Simulation summary

At the RPBE + harmonic transition-state theory on rescaled r2SCAN geometries and vibrations level, N migration by the interstitial mechanism in Au (Fm-3m) (under 1 bar each of NH3 and H2, as if the solution stayed dilute and no compound formed) (remark: the same calculation in r2SCAN missed its lab check on diffusivities) shows a log10 permeability in atoms/(m·s) at 100 °C of -46.0, a log10 permeability in atoms/(m·s) at 400 °C of -14.7 and a log10 permeability in atoms/(m·s) at 800 °C of 0.0.